Calculated properties

Crystal & Symmetry & Case & Functional & Result \\
\hline
ordered Hf0.5Ti1.5P & I4mm & - & WC & average DOS within approximately ±0.2 eV of the Fermi level 0.559 states/eV per atom \\
Zr3TaN & Pm-3m & - & r2SCAN meta-GGA & average DOS within approximately ±0.2 eV of the Fermi level 0.594 states/eV per atom; direction-averaged Drude plasma frequency 4.663 eV; ρ × λ (directional average) 11.67 10⁻¹⁶ Ω m² \\
ZrRu2Sn & Fm-3m & +1% biaxial strain in the (001) plane & MS-PBEl & average DOS within approximately ±0.2 eV of the Fermi level 0.057 states/eV per atom; E_strain 3.771 meV per atom; ⟨σ∥⟩ (tension positive) 3.853 GPa \\
Rh2Zr3Cd & Fmmm & on the lattice of Rh2CdIn3 & GGA-PBEsol & average DOS within approximately ±0.2 eV of the Fermi level 0.877 states/eV per atom \\